Computed values

crystal, case, functional, remark, electron-impact ionisation rate coefficient for Maxwellian electrons at kT = 2 eV [m³/s], electron-impact ionisation rate coefficient for Maxwellian electrons at kT = 3 eV [m³/s], electron-impact ionisation rate coefficient for Maxwellian electrons at kT = 5 eV [m³/s], electron-impact ionisation rate coefficient for Maxwellian electrons at kT = 10 eV [m³/s]
gaseous Ir(dmae)2, name: bis(2-dimethylaminoethoxo)iridium, binary-encounter-Bethe (BEB) theory on Hartree-Fock orbitals with an ωB97M-V threshold, not checked against measurements; its ionization threshold is unsure; Hartree-Fock's electronic state may differ from DFT's, 1.5e-15, 8.5e-15, 4.7e-14, 2.3e-13